Calculated properties

GGA-PBEsol gives the Hf-Ir-Au-Sn compound HfIrAuSn in #119 an average volume per atom of 18 A^3/atom.

LDA predicts that GaAl₂As₂Sb in #119 has a lowest zone-center optical phonon frequency (negative if imaginary) of 65.25 cm⁻¹.

HSE gives the Ca-Mg-Sc-In compound CaMgScIn in #216 a stiffness matrix element C44 of 49.87 GPa, a VRH Poisson's ratio of 0.230, a polycrystalline longitudinal sound velocity of 4.877 km/s, a transverse elastic wave velocity in the polycrystal of 2.889 km/s and a Debye temperature (elastic) of 324.1 K.

HSE gives magnesium sulfide (MgS) in #160 a computed direct gap Eg,dir of 4.542 eV.

GGA-PBEsol gives Sc₄AsSe₃ in #65 (remark: without LO-TO splitting) a highest optical phonon frequency at Γ of 266 cm⁻¹.

r²SCAN predicts that MgAu2Al in P4/mmm has a density of states within about 0.2 eV of the Fermi energy of 0.247 states/eV per atom, an avg. Fermi velocity vF of 11.77 10⁵ m/s, a ħω_p (directional average) of 8.061 eV, an ab-plane unscreened plasma frequency of 8.556 eV, a c-axis Drude plasma frequency of 6.966 eV and a direction-averaged ρλ of 10.15 10⁻¹⁶ Ω m².

GGA-PBEsol gives Ta5Ru3 in Cmmm a heat of formation of -0.3 eV per atom.

optB88-vdW predicts that Cu2SiSe3 in Imm2 (at 1 GPa) has an average volume per atom of 22 A^3/atom.